LDA predicts that Fe [Im-3m] (-1.6% biaxial strain in the (001) plane) has a magnetic moment of 1.95 μB per atom. When unstrained Fe (Im-3m) is measured, the saturation moment per atom is 2.22 μB (bulk).
GGA-PBEsol gives ScPb2BiS6 [Fm-3m] a density of 5.737 g/cm³, a mean distance to the nearest neighbour of 2.667 Å, a lattice constant a of 9.988 Å and a mean distance from the Bi site to its 6 nearest neighbours of 2.559 Å.
LAK predicts that ZrNbB4 [P6/mmm] has a volume of 10.0 Å³ per atom.
GGA-PBEsol predicts that AuCu3-type ScIn3 [Pm-3m] (-1.5% biaxial strain in the (111) plane) has a calculated band gap of 0.00 eV.
GGA-PBEsol predicts that Mg3Bi [Pm-3m] has a density of 4.928 g/cm³, a mean distance to the nearest neighbour of 3.226 Å, a lattice constant a of 4.563 Å and a mean distance from the Bi site to its 12 nearest neighbours of 3.226 Å.
PBE0@PBE gives a sheet of GaSe a calculated smallest direct gap of 3.592 eV.
PET-MAD-S 1.6 (machine-learned potential) predicts that ordered W0.5Mo0.5N [P63/mmc] has a lowest optical phonon at the zone centre (negative if imaginary) of 89.35 cm⁻¹.
GGA-PBEsol predicts that NiSi2 [Fm-3m] has a density of states within about 0.2 eV of the Fermi level of 0.298 states/eV per atom and a mean Fermi velocity of 6.615 10⁵ m/s.
MACE-MPA-0 (machine-learned potential) predicts that PbSiGe2 [P3m1] (-3% biaxial strain in the (11-20) plane) has an energy relative to the unstrained cell of 15.21 meV/atom and a mean in-plane stress, positive in tension of -3.136 GPa.
r²SCAN gives a freestanding sheet of Sb2Te3 a hole mass (harmonic mean over directions) of 0.740 m_e.
EAM (force field) gives PdAgCu2 [P4/mmm] (+1.5% biaxial strain in the (001) plane) an energy relative to the unstrained cell of 0.611 meV/atom and a mean in-plane stress, positive in tension of 0.407 GPa.
HSE06 gives Cd3HgSe4 [Cm] a calculated band gap of 0.81 eV.